Q: What does HSE06 give for N on O's site in amorphous InGaZnO4 (at an O site originally bonded to Ga at 1.90 Å, Zn at 2.13 Å, In at 2.18 Å, In at 2.25 Å) (remark: a learned potential made the glass; not checked against measurements, and a related check on crystals missed; a single hole may be bound too weakly; one site in one model)?
A: The transition level below conduction band (+1/0) is 0.96 eV, the transition level below conduction band (0/-1) is 1.01 eV, the transition level above valence band (+1/0) is 1.62 eV and the transition level above valence band (0/-1) is 1.57 eV.

Q: What does r2SCAN-D4//ωB97X-D3(BJ) give for the gas-phase DEA reaction SiBr2I + e⁻ → SiBrI⁻ + Br (remark: not checked against measurements)?
A: The thermochemical threshold energy at 0 K is 0.77 eV.

Q: What does ωB97M-V//r2SCAN+rVV10 give for atomic F adsorbed on α-cristobalite SiO2(101) with 2.4 OSiMe3 and 2.4 OH per nm² (θ = 0.61 nm⁻²) (remark: not checked against measurements; distant slab atoms move, so it may depend on the cell's size; one of several forms of this termination; at best metastable, as a reacted form is lower in r2SCAN+rVV10)?
A: The adsorption energy (negative if bound) is -0.69 eV and the adsorption energy (against half a free F2 molecule) is 0.12 eV.

Q: What does optB88-vdW//r2SCAN+rVV10 give for the reaction HfCp(NMe2)3 → Hf(C5H5)(NMe2)2* + NMe2* (HfCp(NMe2)3 = (cyclopentadienyl)tris(dimethylamido)hafnium) at a full inhibitor layer of butylamine (bound by BuNH2 → C4H10N* + ½ H2; 6.1 per nm²), less one molecule per cell, on bare Cu(111) (1.48 nm² cell) (remark: not checked against measurements; a surface atom is drawn up, over an unknown barrier; from a constrained structure, not a true saddle; its electronic state is in doubt)?
A: The transition-state energy (relative to the separated reactants) is 3.55 eV, the activation barrier (from the adsorbed state) is 4.33 eV and the shift of the transition-state energy by the inhibitor (inhibited less uninhibited surface, each at its best site) is 3.95 eV.

Q: What does transition-state theory on HSE06-D3(BJ)//r2SCAN+rVV10 give for the reaction [C4H9S]* + Hf(NMe2)4 → NMe2* + [C4H9S]Hf(NMe2)3 (Hf(NMe2)4 = tetrakis(dimethylamido)hafnium) at a full inhibitor layer of butanethiol (bound by BuSH + OH* → C4H9S* + H2O; 3.3 per nm²), less one molecule per cell, on amorphous HfO2 with 6.7×10¹⁴ OH/cm² (surface cell area 1.19 nm², p = 10 Pa) (remark: not checked against measurements; from a constrained structure, not a true saddle; one patch of a glass that a learned potential made; the products lie above the transition state; the top may be a constrained point on the way into the layer; with estimated vibrations)?
A: The log10 of the rate constant of the reaction from the adsorbed state in s⁻¹ (250 °C) is 9.9.

Q: What does DD-PBE0 give for the N_O defect in a-In-Ga-Zn-O with a cation ratio of In:Ga:Zn = 3:2:1 (remark: a learned potential made the glass; not checked against measurements, and a related check on crystals missed)?
A: The standard deviation over sites of the reaction energy of filling the O vacancy (from ½N2, charge 0 when empty and -1 when filled, Fermi level at the conduction band minimum) is 0.49 eV and the standard deviation over sites of the reaction energy of filling the O vacancy (from ½N2, charge +2 when empty and -1 when filled, Fermi level at the conduction band minimum) is 0.65 eV.

Task: estimate the HSE06 on r2SCAN geometries result for heavily Sb-doped ZnO (P6₃mc) at a doping level of 8.8×10²⁰ cm⁻³ (2.08% of Zn replaced) (neutral impurities periodically arranged on sites of 3m symmetry, undoped crystal's r2SCAN cell dimensions, no spin-orbit interaction) (remark: this method missed its lab check; another form is close in energy, and other methods may prefer it).
Answer: rise of the absorption edge (undoped host with as many electrons in rigid bands) 1.134 eV, optical effective mass (undoped host with as many electrons in rigid bands) 0.419 m_e and unscreened plasma energy (undoped host with as many electrons in rigid bands) 1.70 eV

Q: What does one-shot HSE06 on r2SCAN+rVV10 orbitals and geometries give for a free-standing (011) film of 8 cation layers cut from polar orthorhombic (Pca21) ZrO2 (polar axis c, with 3 HF taken up on each face per 38 Å² cell) (remark: not checked against measurements; includes the effect of the field from its faces' net charge; rough, as the bare film leaves this phase)?
A: The energy change from the bare film (per HF taken up, negative if favorable) is -1.493 eV.

Task: estimate the HISS result for a-In-Ga-Zn-O (In:Ga:Zn = 5:1:3) containing an H_i defect (average over samples, Fermi energy at the conduction band bottom, with respect to ½H2) (remark: a learned potential made the glass; not checked against measurements).
Answer: formation energy at the most stable site (charge +1) -1.19 eV and formation energy at the most stable site (charge -1, counting only the hydride at -1) 0.47 eV

Q: What does r2SCAN+rVV10 give for the reaction N-SiH2(NEt2)* + N → N-SiH(NEt2)* + NH (hydrogen abstraction by a radical; following N-H* + SiH2(NEt2)2 → N-SiH2(NEt2)* + HNEt2; the grafted Si is bonded to one NH of the surface) on β-Si3N4(0001) terminated with 6.0 NH2 and 6.0 NH groups per nm² (1.50 nm² surface cell) (remark: not checked against measurements)?
A: The reaction energy (from the separated reactants to the separated products) is 0.31 eV, the reaction energy (from the separated reactants to the adsorbed products, before desorption) is -0.06 eV and the desorption energy of the gaseous product is 0.36 eV.

Q: What does transition-state theory on rev-vdW-DF2//r2SCAN+rVV10 give for the reaction [C2H3O2]* + HfCl4 → Cl* + [C2H3O2]HfCl3* at a full inhibitor layer of acetic acid (bound by AcOH → C2H3O2* + ½ H2; 5.6 per nm²) on clean TiN(100) surface (surface cell area 1.78 nm², p = 10 Pa) (remark: not checked against measurements; from a constrained structure, not a true saddle; in the adsorbed product the ligand only bridges to the surface; other bonds change too; with estimated vibrations)?
A: The log10 of the reverse rate constant in s⁻¹ (250 °C) is -4.3.

Task: estimate the r2SCAN+rVV10 result for the reaction CoCp2 → Co(C5H5)* + C5H5* (CoCp2 = bis(cyclopentadienyl)cobalt) on OH-covered Cu2O(100) (5.6 bridging OH per nm²), a model for native Cu oxide (1.43 nm² surface unit cell).
Answer: length of the new Co-O bond in the product 1.94 Å and length of the new C-Cu bond in the product 2.05 Å

Task: estimate the rev-vdW-DF2 result for monoclinic Pt6Si5 [P21/m] (remark: not checked against measurements).
Answer: harmonic free energy of formation at 200 °C -0.652 eV/atom, harmonic free energy of formation at 300 °C -0.653 eV/atom and harmonic free energy of formation at 400 °C -0.655 eV/atom

Task: estimate the HSE06 result for Cl_Se point defect in suspended monolayer 1T-HfSe2 (remark: a shallow level, mostly set by the cell's size; depends on the cell's size; such values missed their lab check).
Answer: transition level above valence band (+1/0) 1.14 eV, transition level below conduction band (+1/0) 0.23 eV and transition level relative to the vacuum level (+1/0) -5.00 eV

Task: estimate the transition-state theory with Eckart tunneling on r2SCAN-D4//ωB97X-D3(BJ) result for the homogeneous gas-phase protolytic reaction between Al(CH3)2Cl and HCl producing Al(CH3)Cl2 and CH4 (remark: the same calculation in ωB97M-V missed its lab check on rates).
Answer: log10 of the rate constant in cm³ molecule⁻¹ s⁻¹ (100 °C, high-pressure limit) -11.9, log10 of the rate constant in cm³ molecule⁻¹ s⁻¹ (200 °C, high-pressure limit) -12.1, log10 of the rate constant in cm³ molecule⁻¹ s⁻¹ (300 °C, high-pressure limit) -12.2 and log10 of the rate constant in cm³ molecule⁻¹ s⁻¹ (400 °C, high-pressure limit) -12.3

Task: estimate the transition-state theory on HSE06-D3(BJ)//r2SCAN+rVV10 result for the reaction O-H* + Ru(EtCp)2 → O-Ru(EtCp)* + EtCpH (Ru(EtCp)2 = bis(ethylcyclopentadienyl)ruthenium) on 4H-SiC(0001), with one OH on each top Si atom (0.98 nm² cell, gas at 10 Pa) (remark: r2SCAN+rVV10 missed its lab check on sticking probabilities; a higher saddle may lie on the way; crowded by its periodic images; on the hexagonally stacked one of this polytype's two terraces; the saddle covers only part of the step).
Answer: log10 of the net rate per site in s⁻¹, ignoring competing reactions (150 °C) -29.1, log10 of the net rate per site in s⁻¹, ignoring competing reactions (250 °C) -24.0, log10 of the net rate per site in s⁻¹, ignoring competing reactions (350 °C) -20.5 and log10 of the net rate per site in s⁻¹, ignoring competing reactions (450 °C) -17.9

Task: estimate the r2SCAN-D4//ωB97X-D3(BJ) result for the gas-phase ion-pair formation e⁻ + SnH3(NEt2) → SnH2(NEt2)⁺ + H⁻ + e⁻ (remark: not checked against measurements).
Answer: thermochemical threshold energy at 0 K 8.70 eV

Q: What does r2SCAN give for a Ga atom (bonded to 4 O; 2.72 Å from the defect) at an O vacancy holding one H (charge -1; as H on metal; the missing O was bonded to 1 In and 2 Ga; nearest metals Ga at 1.9 Å, In at 2.0 Å, Ga at 2.7 Å, Zn at 3.1 Å and Zn at 3.3 Å) in amorphous In-Ga-Zn-O (In:Ga:Zn = 2:1:1) (remark: such values missed their lab check; a learned potential made the glass; it may ionize in a larger cell; metals trap two of the electrons, and in HSE06 such forms are almost never as stable as charge +1)?
A: The quadrupole coupling C_Q of ⁷¹Ga is -19.4 MHz and the field-gradient asymmetry η is 0.61.

Q: What does BEEF-vdW on rescaled rev-vdW-DF2 geometries give for S in place of one Ni atom in the top plane of the ferromagnetic Ni(111) surface (remark: the same calculation in rev-vdW-DF2 missed its lab check on pure metals)?
A: The substitution energy (S taken from gaseous H2S minus H2, Ni returned to ferromagnetic solid Ni) is -0.84 eV and the segregation energy (from the like site 4.0 Å deep, negative if this site is favored) is -1.43 eV.

Task: estimate the rev-vdW-DF2 result for an adlayer of dmbd on Al-terminated RuAl(100) (1.07 nm² cell, dmbd: 2,3-dimethylbutadiene) (remark: a forced packing, past saturation).
Answer: work function (3.7 per nm²) 3.99 eV, mean Bader charge per adsorbate (3.7 per nm²) -1.26 e, work function (4.7 per nm²) 3.86 eV and mean Bader charge per adsorbate (4.7 per nm²) -1.21 e

Task: estimate the PBEsol (partly with r2SCAN force constants) + T-matrix and Boltzmann transport result for Sb on the B site in cubic boron nitride [F-43m] (1e20 neutral defects per cm³ at 300 K, in the relaxation time approximation) (remark: the same calculation in r2SCAN missed its lab check; from a small supercell, whose images affect the defect strongly).
Answer: phonon frequency (below which 50% of the heat is carried) 11 THz and phonon mean free path (below which 50% of the heat is carried) 61 nm

Q: What does optB88-vdW//rev-vdW-DF2 give for HI* → H* + I* on I-precovered Ru(0001) (5.9 I atoms/nm²) (1.02 nm² surface supercell) (remark: the same calculation in rev-vdW-DF2 missed its lab check on clean surfaces' barriers; the saddle is mainly another motion than the bond's breaking)?
A: The activation barrier from the adsorbed reactant is 0.21 eV and the reverse activation barrier from the separately adsorbed products is 1.30 eV.

Task: estimate the PBE0-D3(BJ)//ωB97X-D3(BJ) result for the gas-phase dissociative electron attachment e⁻ + CuCl(NCMe) → Cu(NCMe)⁻ (as loosely held pieces) + Cl (NCMe: acetonitrile) (remark: not checked against measurements).
Answer: thermochemical threshold energy at 0 K 3.87 eV

Task: estimate the rev-vdW-DF2 result for the band of the O-H stretch of OH bonded to two Al (the higher in wavenumber of 2 such; 2 modes per cell) at the reacting site before the step O-H* + SiH2Cl2 → O-SiH2Cl* + HCl on hydroxylated α-Al2O3(0001), with 15.3 bridging OH per nm² (1.4 nm² cell).
Answer: mean length of the stretching bonds 0.968 Å

Task: estimate the scalar-relativistic Hartree-Fock result for the Br + Cs system (two neutral atoms in free space) (collision: head-on, energy: CM frame, electronic state: lowest found) (remark: not checked against measurements).
Answer: distance of closest approach (at 1 eV) 2.284 Å, distance of closest approach (at 3 eV) 2.169 Å, distance of closest approach (at 10 eV) 1.929 Å, distance of closest approach (at 30 eV) 1.613 Å, distance of closest approach (at 100 eV) 1.257 Å and distance of closest approach (at 300 eV) 0.955 Å

Task: estimate the r2SCAN+rVV10 result for tetragonal (P42/nmc) ZrO2 with Er on 6.25% of the cation sites and compensating vacancies on 1.56% of the O sites (clamped to the polar phase's (111) plane at -2% biaxial strain, in its own lowest orientation, one quasi-random Zr30Er2O63 cell) (remark: not checked against measurements).
Answer: mean optical permittivity 5.03

Task: estimate the ωB97X-D3(BJ) result for gaseous NbFCl3 (name: trichlorofluoroniobium).
Answer: lowest Hirshfeld spin population on one Cl atom 0.04 and highest Hirshfeld spin population on one Cl atom 0.07

Q: What does rev-vdW-DF2 give for decomposition of surface-bound SiF2I to SiF2* and I* on Ru/Si-terminated CsCl-type RuSi (110) (remark: this method missed its lab check)?
A: The activation barrier from the adsorbed reactant is 0.23 eV.

Q: What does r2SCAN+rVV10 give for a perovskite cell of 8 SrTiO3 units with co-substitution of 1 Sr by La and 1 O by N (minimum-energy configuration among those sampled, fully optimized, P1 symmetry, a ≤ b ≤ c in pseudocubic notation) (remark: this method missed its lab check; functionals disagree on whether it's polar; the cell is polar, so this may be a frozen ferroelectric's response; omits the quantum motion that keeps real SrTiO3 non-polar)?
A: The soft-mode frequency along a is 52 cm-1, the soft-mode frequency along b is 84 cm-1, the soft-mode frequency along c is 52 cm-1, the soft-mode share of the ionic permittivity along a is 0.16, the soft-mode share of the ionic permittivity along b is 0.10 and the soft-mode share of the ionic permittivity along c is 0.21.

Q: What does PBEsol give for randomly located oxygen interstitial defects (O_i) in hexagonal dipalladium silicide [P-62m] (12.2 defects per 100 lattice sites) (remark: from only two cells; part may come from the host's own distortion; the lattice partly rebuilt itself on relaxing; a cell changed shape, which a film might not allow)?
A: The root-mean-square displacement of the atoms from their lattice sites is 0.43 Å, the largest principal strain against the perfect crystal at equal volume (in any cell, uncertain by up to 2 points) is 8.3 %, the mean number of Si neighbors of an interstitial is 1.7 and the mean number of Pd neighbors of an interstitial is 1.1.

Q: What does rev-vdW-DF2 give for Pd_S defect in a free-standing 2H-WS2 monolayer (remark: such values missed their lab check)?
A: The transition level above valence band (0/-1) is 2.02 eV, the transition level below conduction band (0/-1) is -0.16 eV and the transition level relative to the vacuum level (0/-1) is -3.91 eV.

Q: What does RPBE//r2SCAN+rVV10 give for the reaction Pd* + PMe3(g) → Pd(PMe3)* at a top Pd atom (originally bonded to 4 Cl) on α-PdCl2(110) (1.55 nm² cell) (remark: not checked against measurements)?
A: The reaction energy of the ligand's uptake is -0.79 eV.